Simulation summary

Formula; Symmetry; Method; Hole mass (harmonic mean over directions) [m_e]
tetragonal Na2CaH2Cl2; P4/mmm, No. 123; r2SCAN+D3(BJ); 1.180